the platinum tin tungsten selenide PtSnWSe<sub>6</sub> (P3m1) was studied in rev-vdW-DF2, where its lattice parameter a equals 3.675 angstrom, its c equals 17.59 angstrom, its theoretical density equals 7.838 g/cm3, its mean nearest-neighbour distance equals 2.606 angstrom, its minimum first-shell distance around Sn equals 2.696 angstrom and its longest Sn bond length in the first coordination shell equals 2.698 angstrom.
Within DFT (PBE), the Fe-Pt-Ni compound FePt<sub>2</sub>Ni (P4/mmm) is found to have a lattice parameter a of 3.864 angstrom, a c of 3.684 angstrom, a theoretical density of 15.24 g/cm3 and a mean nearest-neighbour distance of 2.669 angstrom. In the lab, it shows a = 3.871, c = 3.635 Å (ferronickelplatinum) and a density of 15.39 g/cm³ (ferronickelplatinum, calculated from X-ray cell).
the gold tin antimonide AuSn<sub>8</sub>Sb (C222) was studied in DFT (PBE), where its lattice parameter a equals 6.668 angstrom, its length of lattice vector b equals 12.51 angstrom, its c equals 6.793 angstrom, its theoretical density equals 7.435 g/cm3, its mean nearest-neighbour distance equals 2.950 angstrom and its minimum first-shell distance around Au equals 2.920 angstrom.
Within DFT (PBE), the cobalt rhodium nickel phosphide Co<sub>2</sub>RhNiP<sub>2</sub> (P-62m) is found to have a lattice parameter a of 6.024 angstrom, a c of 6.682 angstrom, a theoretical density of 8.098 g/cm3, a mean nearest-neighbour distance of 2.274 angstrom, a minimum first-shell distance around Co of 2.345 angstrom and a longest Co bond length in the first coordination shell of 2.975 angstrom.